crystal & space group & case & functional & remark & result \\
\hline
Fe₂Pt₄CuNi & Pmma & 2 + 2 superlattice & DFT (PBE) & - & mean density of states in a window of roughly ±0.4 eV centred on E_F 0.881 states/eV per atom; spin polarisation near the Fermi level -51.50 %; largest single-site spin moment (m_max) 3.194 μ_B \\
FeCoB₂ & Pmn2₁ & - & r2SCAN meta-GGA & - & mean density of states in a window of roughly ±0.4 eV centred on E_F 0.485 states/eV per atom; spin polarisation near the Fermi level -34.54 %; largest single-site spin moment (m_max) 1.855 μ_B \\
AgCuNiSn & Pm & 2 + 2 superlattice & r2SCAN meta-GGA & - & mean density of states in a window of roughly ±0.4 eV centred on E_F 0.413 states/eV per atom \\
Ni₂Pd₂SiGe₃ & Pm & 1 + 1 superlattice & r2SCAN meta-GGA & - & mean density of states in a window of roughly ±0.4 eV centred on E_F 0.304 states/eV per atom \\
Hf₃Zr₃C₂N₂ & R3̄ & 2 + 2 superlattice & DFT-LDA & - & mean density of states in a window of roughly ±0.4 eV centred on E_F 0.576 states/eV per atom \\
WCo₂Al & P4/mmm & - & PW91 & - & mean density of states in a window of roughly ±0.4 eV centred on E_F 1.046 states/eV per atom \\
FeCoPt₂Pd₂Ni₂ & Pmmm & 1 + 1 superlattice & DFT-LDA & - & mean density of states in a window of roughly ±0.4 eV centred on E_F 1.312 states/eV per atom; spin polarisation near the Fermi level -53.86 %; largest single-site spin moment (m_max) 3.083 μ_B \\
Zr₂TaTiSi₄ & Pm & 2 + 2 superlattice & vdW-DF-cx & - & mean density of states in a window of roughly ±0.4 eV centred on E_F 0.406 states/eV per atom \\
TiSnSi2Ge4 & P-42m & 1 + 1 superlattice & DFT-LDA & - & mean density of states in a window of roughly ±0.4 eV centred on E_F 0.337 states/eV per atom \\
Mg₃In₃SiGe & Pm & 1 + 1 superlattice & r²SCAN+D3(BJ) & - & mean density of states in a window of roughly ±0.4 eV centred on E_F 0.325 states/eV per atom \\
TiPtGe2 & Pmn21 & - & optB88-vdW & - & mean density of states in a window of roughly ±0.4 eV centred on E_F 0.500 states/eV per atom \\
MnCoP₄ & P2/m & - & DFT (PBEsol) & - & mean density of states in a window of roughly ±0.4 eV centred on E_F 0.346 states/eV per atom; spin polarisation near the Fermi level -22.44 %; largest single-site spin moment (m_max) 0.463 μ_B \\
NiAs-type NiBi & - & - & DFT (PBEsol) & - & mean density of states in a window of roughly ±0.4 eV centred on E_F 0.635 states/eV per atom \\
Cu₂NiSn & Cmcm & - & DFT (PBEsol) & - & mean density of states in a window of roughly ±0.4 eV centred on E_F 0.457 states/eV per atom \\
CoNiSi₂Ge₂ & R3m & 2 + 2 superlattice & DFT-LDA & doubtful: the average over energy may be far from the value at the Fermi level itself, and can even change the other way & mean density of states in a window of roughly ±0.4 eV centred on E_F 0.254 states/eV per atom \\
TaNb₅N₆ & P6̄2m & - & rSCAN & - & mean density of states in a window of roughly ±0.4 eV centred on E_F 0.176 states/eV per atom \\
Li₂Ag₄SnGe & P4/mmm & 1 + 1 superlattice & LAK & - & mean density of states in a window of roughly ±0.4 eV centred on E_F 0.221 states/eV per atom \\
SnGeSi6 & P3m1 & 2 + 2 superlattice & DFT-LDA & - & mean density of states in a window of roughly ±0.4 eV centred on E_F 0.115 states/eV per atom \\
Ta₄Nb₂C₃N₃ & P6̄2m & 2 + 2 superlattice & DFT (PBEsol) & - & mean density of states in a window of roughly ±0.4 eV centred on E_F 0.481 states/eV per atom \\
WC-type TaC & - & - & RPBE & - & mean density of states in a window of roughly ±0.4 eV centred on E_F 0.757 states/eV per atom \\
HfZrCN & P3m1 & 3 + 3 superlattice & DFT (PBEsol) & - & mean density of states in a window of roughly ±0.4 eV centred on E_F 0.245 states/eV per atom \\
TiNbCN & P3m1 & - & r2SCAN meta-GGA & - & mean density of states in a window of roughly ±0.4 eV centred on E_F 0.267 states/eV per atom \\
CoPdPtNi₂ & Pm & 1 + 1 superlattice & r2SCAN meta-GGA & - & mean density of states in a window of roughly ±0.4 eV centred on E_F 0.957 states/eV per atom; spin polarisation near the Fermi level -65.96 %; largest single-site spin moment (m_max) 2.028 μ_B \\
Heusler Co₂MnTi & - & - & PW91 & - & mean density of states in a window of roughly ±0.4 eV centred on E_F 0.567 states/eV per atom; spin polarisation near the Fermi level 49.90 %; largest single-site spin moment (m_max) 3.010 μ_B \\
AlInB₂Sb₄ & P4̄m2 & 1 + 1 superlattice & r²SCAN+D4 & - & mean density of states in a window of roughly ±0.4 eV centred on E_F 0.097 states/eV per atom \\
rutile VO₂ & P4₂/mnm & - & DFT (PBE) & - & mean density of states in a window of roughly ±0.4 eV centred on E_F 0.502 states/eV per atom; spin polarisation near the Fermi level 89.73 %; largest single-site spin moment (m_max) 0.839 μ_B \\
SrNaIn₂ & Fm3̄m & - & DFT (PBE) & - & mean density of states in a window of roughly ±0.4 eV centred on E_F 0.530 states/eV per atom \\
MoWSi2C4 & P3m1 & 1 + 1 superlattice & DFT-LDA & - & mean density of states in a window of roughly ±0.4 eV centred on E_F 0.421 states/eV per atom \\
CoNiSi4 & R-3m & - & DFT-LDA & - & mean density of states in a window of roughly ±0.4 eV centred on E_F 0.188 states/eV per atom \\
NiSn & P6₃/mmc & - & optB88-vdW & - & mean density of states in a window of roughly ±0.4 eV centred on E_F 0.513 states/eV per atom \\
AgGaO₂ & P3m1 & - & r²SCAN+rVV10 & doubtful & mean density of states in a window of roughly ±0.4 eV centred on E_F 0.137 states/eV per atom \\
Nb₆InPt & Pm3̄ & 1 + 1 superlattice & rSCAN & - & mean density of states in a window of roughly ±0.4 eV centred on E_F 1.107 states/eV per atom \\